When cubic Hf<sub>3</sub>ZrO (hafnium zirconium oxide) in Pm-3m is calculated with MACE-MPA-0 (machine-learned potential), the incompressibility is 124 GPa.
We ran DFT-PBEsol on Ag3Sn in Pm-3m and found that its incompressibility is 101 GPa.
We ran HSE06+D3(BJ) on trigonal SnMo<sub>3</sub>S<sub>5</sub>Te<sub>3</sub> in P3m1 and found that its incompressibility is 53 GPa.
When AlAs (F-43m) is measured, the bulk modulus is 78 GPa (cubic). We ran PET-OMAD-S (machine-learned potential) on AlAs (aluminum arsenide) and found that its incompressibility is 68 GPa.
When tetragonal Mn-Bi compound Mn<sub>2</sub>Bi in P4/nmm is calculated with DFT-r2SCAN (remark: not the ground state; doubtful), the incompressibility is 51 GPa.
When NbRhSn in F-43m is calculated with DFT-PBEsol, the incompressibility is 174 GPa.
When orthorhombic BaSrCdF<sub>6</sub> (barium strontium cadmium fluoride) in Imm2 is calculated with DFT-PBEsol, the incompressibility is 77 GPa.
When tetragonal CuNi<sub>2</sub>Si (copper nickel silicide) in P4/mmm is calculated with DFT-PBEsol, the incompressibility is 218 GPa.
When cubic Nb-Ti-Mo compound Nb<sub>2</sub>TiMo in Fm-3m is calculated with DFT-PBEsol, the incompressibility is 185 GPa.
When monoclinic Ti-Rh-Au compound TiRhAu in C2/c is calculated with DFT-PBEsol, the incompressibility is 201 GPa.
We ran DFT-HSE06 on cubic Nb-Rh-Ni compound Nb<sub>6</sub>RhNi in Pm-3 and found that its incompressibility is 209 GPa.
We ran DFT-PBEsol on cubic Rb<sub>3</sub>SeO<sub>4</sub>F in P-43m and found that its incompressibility is 28 GPa.